First-principles data

geikielite (magnesium titanate) | PBEsol | lattice constant a: 5.050 angstrom | c: 13.85 angstrom | density ρ: 3.913 g/cm³ | average nearest-neighbor distance: 1.901 angstrom | mean nearest-neighbour (NN) distance of titanium for a coordination number of 6: 1.980 angstrom [experiment: a = 5.054, c = 13.898 Å (geikielite, ilmenite type, 299 K, X-ray diffraction), density = 3.91 g/cm³ (hexagonal)]
BiSbScFeO6 (R3) | SevenNet-0 (machine-learned potential) | K$_0$: 52 GPa
purple gold (AuAl$_2$), (111) facet, 6.9 Å film | MS2 | WF: 4.4 eV
MnVO4 (Cmmm), (100) surface, 6.3 Å film | MACE-MPA-0 (machine-learned potential) | surface energy per unit area: 0.7 J/m^2
Mo3Ni2 (C2/m) | PBE | density of states within about 0.4 eV of the Fermi energy: 0.660 states/eV per atom
WZrS$_3$Se, 2D sheet | r2SCAN | density of states within about 0.4 eV of the Fermi energy: 0.428 states/eV per atom
Al$_2$PCl (Pmn2$_1$), 2D sheet, 1 layer | r2SCAN+D3(BJ) | E$_{vac}$ − E$_{CBM}$: 5.3 eV
α-quartz germanium dioxide (P3$_2$21), (0001) facet, 7.6 Å film | PBE+D3(BJ) | ionization potential: 8.2 eV
InGa3S4 (P3m1), neutral S vacancy (site 4 of 4), 32-atom cell, from the pure elements | LDA (remark: doubtful: it includes the strain energy of another functional's geometry) | energy of formation: 3.4 eV
ScBi3O4Se2 (Amm2) | PBE | electron band mass: 0.52 m₀
ZnCdO$_2$ (P$\bar{4}$m2) | MACE-MPA-0+D3(BJ) (machine-learned potential) | highest Γ-point phonon frequency of the simulation cell: 489.2 cm⁻¹ | mixing enthalpy with respect to F$\bar{4}$3m ZnO and F$\bar{4}$3m CdO: 14.77 meV atom⁻¹
Pt$_3$Se$_4$Te$_2$ (P3m1), 2D sheet, 2 layers | LDA (remark: doubtful) | WF: 5.1 eV
Sc$_5$InN$_6$ (C2/m), (100) facet, 6.8 Å film | BLYP | E$_{vac}$ − E$_{CBM}$: 2.6 eV
zinc-blende SiGe (F-43m) | optB88-vdW | cell volume per atom: 22 A^3/atom
Cs$_2$CoNiCl$_6$ (P$\bar{3}$m1) | r2SCAN | cell volume per atom: 27 A^3/atom
tin (P6$_3$/mmc), (0001) facet, 3.8 Å film, hydrogen-capped | r2SCAN | calculated bandgap: 0.9 eV [experiment: bulk Sn (α): band gap = 0.0 eV (300 K, direct)]